Calculations on hexagonal Ba5Ru2O10 [P63/mmc] with r2SCAN yield an avg. spin mag. moment per Ru (own + induced) of 2.85 μB.
With r²SCAN+U, we obtain for tetragonal BaLa2CuO5 [I4cm] an avg. spin mag. moment per Cu (own + induced) of 1 μB.
Calculations on PdZrF6 [Fm-3m] with r2SCAN yield an avg. spin mag. moment per Pd (own + induced) of 2 μB.
Calculations on Na2FeTcF8 [Cmmm] with r²SCAN+U yield an avg. spin mag. moment per Fe (own + induced) of 4 μB and an avg. spin mag. moment per Tc (own + induced) of 3 μB.
With r²SCAN+U+rVV10, we obtain for monoclinic CsAgMnBr4 [P21/m] an avg. spin mag. moment per Mn (own + induced) of 5 μB.
With r²SCAN+U, we obtain for hexagonal RaMn(CO3)F2 [P63/m] an avg. spin mag. moment per Mn (own + induced) of 5 μB.
With r2SCAN, we obtain for trigonal Sr3MgTc2O9 [P-3m1] an avg. spin mag. moment per Tc (own + induced) of 1.65 μB.
Calculations on cubic Ba2HfIrO6 [Fm-3m] with r2SCAN yield an avg. spin mag. moment per Ir (own + induced) of 0.99 μB.